Simulation summary

Compound  Symmetry  Functional  Frequency of the lowest Γ-point optical mode (negative values denote imaginary frequencies) [cm⁻¹]
MgW4Ir5  P4/mmm  PET-OMAD-S (machine-learned potential)  45.79
RbSrCl2Br  P4/mbm  PET-OMAD-S (machine-learned potential)  23.37
Co2Pt2Cu3  C2/m  EAM (force field)  70.31
Sr5Au4Ge  P4/mmm  MACE-MPA-0 (machine-learned potential)  24.25